DFT results

With HSE06 hybrid DFT, we obtain for AlZn₂AgSe₄ [I4̄2m] a computed band gap of 2.16 eV. With r2SCAN+rVV10, from the optical spectrum, we obtain for Ag₂Rb [P6/mmm] a plasma energy of the free electrons of 4.44 eV. Calculations on a (1 1 1) slab of AlZn₂Pt₄Ti [P4/mmm] with DFT (PBEsol) yield a work function of 4.60 eV. With r2SCAN+rVV10, we obtain for PdRb₆Ge₄Cl₂₄ [C2/m] a volume of 28.6 Å³/atom. Calculations on a (0 2 1) slab of LiAlC₂N₄ [Pbcn] with r2SCAN meta-GGA yield a surface energy of 0.60 J/m2. With Boltzmann equation in the hybrid HSE06, we obtain for GdAl(BO3)2 [Ibam] (temperature: 300) (remark: without scattering by spins) a mean lattice thermal conductivity at 300 K by the Boltzmann equation in HSE06 of 4.86 W/(m K), a lattice thermal conductivity in its worst direction at 300 K by the Boltzmann equation in HSE06 of 3.99 W/(m K) and a ratio of the best direction's lattice thermal conductivity to the worst's at 300 K by the Boltzmann equation in HSE06 of 1.34. Calculations on CaCdSe2 [R-3m] (carriers: electrons, per-atom: 0.1) with r2SCAN meta-GGA yield a superconducting temperature with 0.1 electrons per atom in r2SCAN of 0.5 K, a superconducting temperature by anisotropic theory with 0.1 electrons per atom in r2SCAN of 0.6 K, an electron-phonon coupling λ with 0.1 electrons per atom in r2SCAN of 0.40 and a logarithmic mean energy of the phonons that couple with 0.1 electrons per atom in r2SCAN of 10.2 meV. With r2SCAN meta-GGA, we obtain for a (1 0 1) slab of Os₂BaSi₂ [Fddd] a work function of 3.83 eV.